Simulation summary

When an O atom (bonded to 3 In; to 3 In and 1 Zn without the defect; 2.49 Å from the defect) at an O vacancy (charge +2; the missing O was bonded to 2 In and 1 Ga; nearest metals Ga at 1.9 Å, In at 2.2 Å, In at 2.2 Å, In at 3.4 Å and In at 3.8 Å) in amorphous In-Ga-Zn-O (In:Ga:Zn = 3:1:1) is calculated with LAK on r2SCAN geometries (remark: such values missed their lab check; a learned potential made the glass; includes a lasting rearrangement of the glass), the ¹⁷O QCC (C_Q) is -2.81 MHz.
When the gas-phase dissociation AsFCl⁻ → AsCl⁻ + F is calculated with ωB97M-V//ωB97X-D3(BJ) (remark: not checked against measurements), the dissociation energy at 0 K is 4.54 eV.
We ran r2SCAN on a perfect crystal of fcc Cu (pulled normal to (310) at 0 K with the lateral lattice held and no shear, in its smallest cell, which allows no slip, tension positive) and found that its σ$_n$ at ε = 0% is -0.2 GPa, its σ$_n$ at ε = 3% is 5.9 GPa, its σ$_n$ at ε = 6% is 10.7 GPa, its σ$_n$ at ε = 9% is 14.4 GPa, its σ$_n$ at ε = 12% is 17.2 GPa and its σ$_n$ at ε = 15% is 19.3 GPa.
When the aqueous conversion of [Ru(C5H8NO4)(OH)(H2O)3]⁺ (octahedral, doublet, ligand bound by 1 amine N and 1 carboxyl O, protonated at carboxyl O) to [Ru(C5H7NO4)(H2O)3]⁺ (octahedral, doublet, ligand bound by 1 amine N and 2 carboxyl O) (balanced by liquid water; ligand, in any protonation state: L-glutamate) is calculated with LC-ωPBE-D3(BJ)/SMD//B3LYP-D4 with no outer waters (remark: not checked against measurements), the standard ΔG at 25 °C is -11.3 kJ mol⁻¹.
We ran r2SCAN on an O atom (bonded to 2 Ga and 1 Zn; 2.78 Å from the defect) at an O vacancy holding two H (charge +2; as one H on metal and a hydroxyl; the missing O was bonded to 2 Ga and 1 Zn; nearest metals Ga at 1.8 Å, Ga at 1.9 Å, Zn at 2.5 Å, Zn at 3.9 Å and Ga at 3.9 Å) in amorphous InGaZnO4 (remark: not checked against measurements; a learned potential made the glass; without the cell's charged background, about 0.2 eV higher per unit of positive charge; with the core hole its sign may differ) and found that its initial-state O 1s core-level shift (CLS) from the mean O binding energy in the defect-free film is 0.24 eV and its initial-state contribution to the O 1s binding energy shift, referenced to the same atom with no defect present is 0.20 eV.
We ran optB88-vdW//rev-vdW-DF2 on the reaction BH3* → BH2* + H* on Rh(111) precovered with 1.3 acac per nm² (1.57 nm² cell, acac: acetylacetonate) (remark: not checked against measurements; a bond is so stretched that an adsorbate may be little more than its pieces) and found that its reaction energy for separately adsorbed reactants and products is -0.13 eV.
We ran LDA on Be-Ti co-doped wurtzite AlN with 12.5% Be and 12.5% Ti on the cation sites (stress-free, one quasi-random Al36Be6Ti6N48 cell) (remark: the same calculation in r2SCAN+rVV10 missed its lab check) and found that its basal-plane high-frequency permittivity ε$_∞$,11, 3 ∥ c is 5.22 and its electronic dielectric constant along [0001] is 5.65.
When interstitial O in a stack of amorphous HfO2 between TiN(001) electrodes (1.7 Å from the electrode's outer plane at interface 1, 8.6×10¹³ per cm²) is calculated with r2SCAN (remark: one site in one model; the defect moves or rebonds away from this site; includes a wider rearrangement of the stack; only its sign was checked against measurements), the electron barrier shift (positive for an increase in effective work function) is 0.25 eV.
We ran LAK ΔSCF on r2SCAN geometries on the O atom (of those within 4 Å) whose 1s level changes most at an O vacancy holding one H (charge +1) in amorphous indium gallium oxide with an atomic In:Ga ratio of 3:1 (remark: not checked against measurements; a learned potential made the glass; some sites include a lasting rearrangement of the glass) and found that its dispersion (1 s.d.) of oxygen 1s core-level shifts among 12 sites is 0.34 eV.
We ran r2SCAN molecular dynamics on one impact of a neutral 8 eV He atom on bare (100) face of W (incident along the normal, on a line that passes 0.35 Å from W 1.5 Å below the top and 1.87 Å from W 3.1 Å below the top, slab at 0 K, depths below the host's highest atom, negative above it) (remark: one trajectory, not a mean) and found that its depth of the projectile at t = 0.7 fs is -2.77 Å, its depth of the projectile at t = 4 fs is -2.12 Å, its depth of the projectile at t = 7.5 fs is -1.47 Å, its depth of the projectile at t = 11.1 fs is -0.83 Å, its depth of the projectile at t = 15.2 fs is -0.19 Å and its depth of the projectile at t = 20 fs is 0.28 Å.
We ran HSE06 on O vacancy with added F near the amorphous Al$_2$O$_3$/amorphous InGaZnO$_4$ interface (6.6 Å into the amorphous InGaZnO4 from interface 2) (remark: one site in one model; a lower structure may be missing; not checked against measurements) and found that its energy required to remove the F atom to a free atom, with the Fermi level at the VBM of amorphous InGaZnO$_4$ is 2.33 eV and its E$_b$(F) at E$_F$ = midgap of a-InGaZnO$_4$ (vs. free F atom, E$_b$ > 0 means bound) is 3.64 eV.
When CH$_3$Br* on Si-terminated TaSi$_2$(10-12) is calculated with RPBE//rev-vdW-DF2 (remark: the same calculation in rev-vdW-DF2 missed its lab check), the E$_{ads}$ (negative if bound) is 0.13 eV and the E$_{form}$ (ref. CH$_4$(g), HBr(g), H$_2$(g)) is 0.97 eV.
We ran PBEsol ΔSCF on r2SCAN+rVV10 geometries on a Si atom (in C2H8NSi; bonded to 2 H and N, and to Co of the surface) of reacted SiH3(NMe2) (split into C2H8NSi (on Co and Si) and H (on Co and Si)) on clean Si-Co-Si trilayer-terminated CoSi$_2$(111) (coverage 0.91 per nm²) (remark: not checked against measurements; other products may be lower) and found that its core-level Si 2p3/2 binding-energy shift (relative to Si bonded to 3 H and N in gaseous SiH3(NMe2), after adding the adsorbate-free surface's work function) is -1.27 eV.
When the ligand transfer F* + AlCl2(CH3) → Cl* + AlFCl(CH3), which hands Cl to a top Hf atom (originally bonded to 5 F and 1 O) on am-HfO$_2$ with 6.7 F per nm² of surface (1.19 nm² cell) is calculated with transition-state theory on RPBE//r2SCAN+rVV10 (remark: r2SCAN+rVV10 missed its lab check on barriers; a higher saddle may lie on the way; one patch of a glass that a learned potential made; the products lie above the transition state; the surface is metastable, as it has a lower form; this method's largest rise lies between other states), the log10(k/s⁻¹) from the adsorbed state at 150 °C is 8.1, the log10(k/s⁻¹) from the adsorbed state at 250 °C is 8.9 and the log10(k/s⁻¹) from the adsorbed state at 350 °C is 9.5.
When a free pair of neutral titanium and copper atoms (lowest electronic state found, head-on collision, by centre-of-mass energy) is calculated with scalar-relativistic r2SCAN (remark: not checked against measurements), the r$_{min}$ at 1000 eV is 0.516 Å and the r$_{min}$ at 3000 eV is 0.354 Å.
When the gas-phase DEA channel (SiH$_3$)$_2$O + e⁻ → SiH$_3$ + SiH$_3$O⁻ is calculated with B2GP-PLYP-D3(BJ)//ωB97X-D3(BJ) (remark: not checked against measurements), the reaction threshold energy from thermochemistry at 0 K is 2.32 eV.
We ran r2SCAN+rVV10 on Ba-substituted polar orthorhombic Hf$_{0.75}$Zr$_{0.25}$O$_2$ with Ba on 3.12% of cation sites and 1.56% of the O sites vacant to compensate it (stress-free, one quasi-random Hf23Zr8BaO63 cell) and found that its V/N$_{cation}$ is 33.62 Å3 and its mean polar shift of the anions from ideal fluorite positions is 0.291 Å.
We ran HSE06 on r2SCAN geometries on an O atom (bonded to 4 In at 2.14 to 2.24 Å) in amorphous In-Zn oxide (In:Zn = 1:1) (defect-free, quenched sample 2) (remark: such values missed their lab check; a learned potential made the glass) and found that its ¹⁷O QCC (C_Q) is -2.18 MHz.
When gaseous ZnEtPh (name: ethyl(phenyl)zinc) is calculated with ωB97X-D3(BJ), the zero-point energy is 4.244 eV.
When the bimolecular gas-phase addition step BCl$_3$ + WO$_2$Cl$_2$ → WO(BCl$_2$O)Cl$_3$ is calculated with ωB97M-V//ωB97X-D3(BJ) (remark: not checked against measurements), the reaction enthalpy ΔH$_r$ (298 K) is -86.5 kJ mol⁻¹, the reaction Gibbs energy Δ$_r$G at 100 °C and 1 bar is -22.3 kJ mol⁻¹, the reaction Gibbs energy Δ$_r$G at 200 °C and 1 bar is -4.2 kJ mol⁻¹, the reaction Gibbs energy Δ$_r$G at 300 °C and 1 bar is 13.9 kJ mol⁻¹ and the reaction Gibbs energy Δ$_r$G at 400 °C and 1 bar is 31.9 kJ mol⁻¹.
We ran r2SCAN on an extra Mo atom in hydrogenated amorphous silicon carbide (SiC:H) with 42% H (charge +2, Fermi level at mid-gap, mean over cells' lowest sites) (remark: not checked against measurements; the glass is a bond-switching model) and found that its E$_{sol}$ (ref. bulk Mo) is 4.90 eV and its solution energy with a gas-phase Mo atom as reference is -0.71 eV.
We ran r2SCAN on interstitial In in amorphous SiOCN containing 11% H (charge +1, Fermi level at mid-gap, mean over cells' lowest sites) (remark: not checked against measurements; the glass is a bond-switching model) and found that its E$_{sol}$ (ref. bulk In) is 0.85 eV and its solution energy with a gas-phase In atom as reference is -1.55 eV.
When the reaction N2H4* → 2 NH2* on Mo(110) precovered with 7.1 F per nm² (1.12 nm² cell) is calculated with rev-vdW-DF2 (remark: this method missed its lab check on clean surfaces' barriers; the layer rearranges into a higher form than its reference, and a lower one may exist), the reaction barrier measured from the adsorbed reactant is 0.49 eV, the reverse reaction barrier with respect to separately adsorbed products is 2.56 eV and the coverage-induced shift of the transition-state energy from its clean-surface value, both relative to the gas phase is 0.11 eV.
When a neutral Bi atom on P's site in H-covered InP(001), 2×2 reconstructed (one H on each dimer, 1.39 nm² cell) is calculated with RPBE//r2SCAN+rVV10 (remark: r2SCAN+rVV10 missed its lab check), the segregation energy from the ninth atomic layer to the top atomic layer (a covered site) (negative if favourable) is -0.10 eV, the segregation energy from the ninth atomic layer to the top atomic layer (a threefold site next to one anion) (negative if favourable) is -1.20 eV, the segregation energy from the ninth atomic layer to the third atomic layer (negative if favourable) is -0.57 eV, the segregation energy from the ninth atomic layer to the fifth atomic layer (negative if favourable) is -0.06 eV and the segregation energy from the ninth atomic layer to the seventh atomic layer (negative if favourable) is -0.10 eV.
We ran transition-state theory on optB88-vdW//r2SCAN+rVV10 on the reaction Ti(NMe2)4 → Ti(NMe2)3* + NMe2* (Ti(NMe2)4 = tetrakis(dimethylamido)titanium) at a full inhibitor layer of bis(dimethylamino)dimethylsilane (bound by SiMe2(NMe2)2 → SiC6H17N2* + ½ H2; 1.9 per nm²) on bare Ru(0001) (1.57 nm² cell, gas at 10 Pa) (remark: not checked against measurements; a structure isn't fully relaxed; from a constrained structure, not a true saddle; the final products' energy is unknown; the inhibitors move aside, over an unknown barrier; with estimated vibrations) and found that its log₁₀ of the net reaction rate per surface site (s⁻¹) at 150 °C, side reactions ignored is -28.9, its log₁₀ of the net reaction rate per surface site (s⁻¹) at 250 °C, side reactions ignored is -24.7 and its log₁₀ of the net reaction rate per surface site (s⁻¹) at 350 °C, side reactions ignored is -21.8.
When the reaction [C2H3O2]* + Zr(NMe2)4 → NMe2* + [C2H3O2]Zr(NMe2)3* (Zr(NMe2)4 = tetrakis(dimethylamido)zirconium) at a full inhibitor layer of acetic acid (bound by AcOH + OH* → C2H3O2* + H2O; 4.5 per nm²), less one molecule per cell, on hydroxylated monoclinic ZrO2(-111), with 4.5 bridging OH per nm² (1.33 nm² cell) is calculated with optB88-vdW//r2SCAN+rVV10 (remark: not checked against measurements; in the adsorbed product the ligand only bridges to the surface), the energy of the adsorbed products relative to the separated reactants is -0.76 eV.
When Pb segregated at the Σ7 (321)[-111] symmetric tilt grain boundary in fcc Al (one solute atom per 1.19 nm²) is calculated with r2SCAN (remark: not checked against measurements), the segregation energy to the free surface, referenced to a substitutional solute in bulk Al, most favourable site on either fracture surface (negative favours segregation) is -2.42 eV.
We ran PBEsol ΔSCF on r2SCAN+rVV10 geometries on a C atom (in CH3In; bonded to 3 H and In) of reacted InMe3 (split into CH3In (on Ga and N), CH3 (on N) and CH3 (on Ga)) on bare GaN(10-10) (coverage 1.01 per nm²) (remark: its lab check passed, but had no case like this; other products may be lower) and found that its C 1s core-level binding energy (CLBE, from the surface's pre-adsorption vacuum level, aligned to one measured peak) is 289.05 eV.
When gaseous OsH2 (name: osmium dihydride) is calculated with CCSD(T)//ωB97X-D3(BJ) (remark: not checked against measurements; spin-contaminated), the electron affinity (vertical) is 0.91 eV.
We ran PBEsol + Boltzmann transport with a constant mean free path on CsRu$_2$As$_2$ [I4/mmm] (r2SCAN structure) (remark: not checked against measurements) and found that its three-axis average of the transverse orbital MR at a field-mean free path product of 100 T nm is 0.98 %, its three-axis average of the transverse orbital MR at a field-mean free path product of 1000 T nm is 23 %, its longitudinal orbital MR (three-axis average, field × mean free path = 100 T nm) is 0.24 % and its longitudinal orbital MR (three-axis average, field × mean free path = 1000 T nm) is 2.2 %.
We ran PBE0-D3(BJ)//ωB97X-D3(BJ) on the gas-phase dissociative electron attachment e⁻ + SnH2(py) → SnH(py) + H⁻ (py: pyridine) (remark: not checked against measurements) and found that its reaction threshold energy from thermochemistry at 0 K is 1.98 eV.
When the electron-induced ion-pair dissociation of gaseous InCl$_3$(NH$_3$) into NH$_3$⁺ and InCl$_3$⁻ is calculated with PBE0-D3(BJ)//ωB97X-D3(BJ) (remark: not checked against measurements), the reaction threshold energy from thermochemistry at 0 K is 8.79 eV.